First-principles data

According to ωB97M-V//ωB97X-D3(BJ), the gas-phase dissociative electron attachment e⁻ + AsMe2(NEt2) → AsMe(NEt2)⁻ + CH3 (remark: not checked against measurements) has a 0 K thermochemical threshold energy of 1.88 eV.

At the B2GP-PLYP-D3(BJ)//ωB97X-D3(BJ) level, the gas-phase dissociative ionization e⁻ + MnCp(CO)2(PH3) → Mn(CO)2(PH3) + Cp⁺ + 2 e⁻ (remark: not checked against measurements; the double hybrid and the other functionals disagree; spin-contaminated) shows a 0 K thermochemical threshold energy of 14.76 eV.

At the ωB97M-V//ωB97X-D3(BJ) level, the gas-phase dissociative ionization e⁻ + YEt2(NH2) → YEt2⁺ + NH2 + 2 e⁻ (remark: not checked against measurements) shows a 0 K thermochemical threshold energy of 9.42 eV.

At the PBE0-D3(BJ)//ωB97X-D3(BJ) level, the gas-phase DEA channel SbCl3(py) + e⁻ → Cl⁻ + SbCl2(py) (py: pyridine) (remark: not checked against measurements) shows a 0 K thermochemical threshold energy of -0.07 eV.

At the r2SCAN-D4//ωB97X-D3(BJ) level, the gas-phase dissociative electron attachment e⁻ + VPhCl3 → VCl3 + Ph⁻ (remark: not checked against measurements) shows a 0 K thermochemical threshold energy of 1.52 eV.

According to ωB97M-V//ωB97X-D3(BJ), the gas-phase dissociative ionization e⁻ + NbF5(NHMe2) → NbF5 + HNMe2⁺ + 2 e⁻ (remark: not checked against measurements) has a 0 K thermochemical threshold energy of 9.58 eV.

According to CCSD(T)//ωB97X-D3(BJ), the gas-phase dissociative ionization e⁻ + InBr3(OMe2) → InBr3 + Me2O⁺ + 2 e⁻ (remark: not checked against measurements) has a 0 K thermochemical threshold energy of 10.94 eV.

According to CCSD(T)//ωB97X-D3(BJ), the gas-phase dissociative ionization e⁻ + SnCl2(OEt) → SnCl(OEt)⁺ + Cl + 2 e⁻ (remark: not checked against measurements) has a 0 K thermochemical threshold energy of 11.10 eV.